formula & system & method & remark & result \\
\hline
the transition state for diffusion of O into the Al/Ru-terminated RuAl(110) surface & the most weakly bound atom of an adsorbed layer of 10.5 O atoms/nm² (8 per cell), with the others left on the surface, between its most stable site on the surface and that up to 2.15 Å deep & rev-vdW-DF2 & the saddle leads to a state with another adatom moved & largest O-induced displacement of a host atom (all O atoms in the cell combined) 1.40 angstrom; host-lattice strain energy per cell due to all O atoms 2.87 eV \\
transition state for C penetration into the Sc-terminated ScSi(010) surface & axes c < a < b, 1.7 C atoms/nm², between its most stable site up to 2.15 Å deep and that 2.15 to 4.3 Å deep & rev-vdW-DF2 & - & largest host-lattice atomic displacement u_max 1.23 angstrom; host-lattice distortion energy E_dist 1.26 eV \\
the transition state for diffusion of O into the N-terminated ε-TaN(10-11) surface & the most weakly bound atom of an adsorbed layer of 9.5 O atoms/nm² (8 per cell), with the others left on the surface, between its most stable site up to 2.15 Å deep and that 2.15 to 4.3 Å deep & rev-vdW-DF2 & the layer reconstructs the surface, and other reconstructions may be lower; a whole plane shifted sideways, so it may depend on the slab's size; the saddle leads to a state with a displaced host atom & largest O-induced displacement of a host atom (all O atoms in the cell combined) 2.00 angstrom; host-lattice strain energy per cell due to all O atoms 14.59 eV \\
atomic F on the Ru/Si-terminated CsCl-type RuSi(110) surface & 1.4 F atoms/nm², most stable site & rev-vdW-DF2 & - & largest host-lattice atomic displacement u_max 0.58 angstrom; host-lattice distortion energy E_dist 0.35 eV \\
single Mn_Ti substitution 2.2 Å below the (100) surface of TiN & - & rev-vdW-DF2 & - & largest host-lattice atomic displacement u_max 0.06 angstrom \\
atomic P on the Si/Ti-terminated TiSi(210) surface & axes b < c < a, 1.0 P atoms/nm², most stable site & rev-vdW-DF2 & - & largest host-lattice atomic displacement u_max 0.11 angstrom; host-lattice distortion energy E_dist 0.09 eV \\
subsurface interstitial F in stepped Ir(211) & weakest-bound F at 5.5 atoms/nm² (4/cell), most stable subsurface site at depth ≤ 2.15 Å, others still adsorbed & rev-vdW-DF2 & a host atom moved far off its site; metastable, as a structure with a displaced host atom lies lower & largest F-induced displacement of a host atom (all F atoms in the cell combined) 1.46 angstrom; host-lattice strain energy per cell due to all F atoms 2.18 eV \\
atomic N on the stepped Ru(10-15) surface & most favorable site of the most weakly adsorbed atom at a surface coverage of 4.9 N atoms per nm² (5 per supercell), the rest left on the surface & rev-vdW-DF2 & - & largest N-induced displacement of a host atom (all N atoms in the cell combined) 0.15 angstrom; host-lattice strain energy per cell due to all N atoms 0.91 eV \\
transition state for Cl penetration into the Si-terminated IrSi(011) surface & b < a < c, 1.3 Cl/nm², between the shallow (≤ 2.15 Å) and deeper (2.15–4.3 Å) most stable sites & rev-vdW-DF2 & a whole plane shifted sideways, so it may depend on the slab's size; the saddle leads to a state with a displaced host atom & largest host-lattice atomic displacement u_max 1.07 angstrom; host-lattice distortion energy E_dist 4.75 eV \\
atomic B on the ferromagnetically ordered Ni(111) surface & B at 2.1 at./nm², strongest binding site & rev-vdW-DF2 & - & largest host-lattice atomic displacement u_max 0.07 angstrom; host-lattice distortion energy E_dist 0.08 eV \\
interstitial P in the subsurface of Si-terminated TaSi₂(10-12) & P areal density 1.0 nm⁻², energetically preferred site in the top 2.15 Å of the solid & rev-vdW-DF2 & a host atom moved far off its site; metastable, as a structure with a displaced host atom lies over 1 eV lower & largest host-lattice atomic displacement u_max 1.36 angstrom; host-lattice distortion energy E_dist 4.45 eV \\
N/ZrSi₂(021) (Si-terminated surface) & axes c < a < b, the most weakly bound atom of an adsorbed layer of 4.9 N atoms/nm² (3 per cell), with the others left on the surface, most stable site & rev-vdW-DF2 & - & largest N-induced displacement of a host atom (all N atoms in the cell combined) 0.70 angstrom; host-lattice strain energy per cell due to all N atoms 2.05 eV \\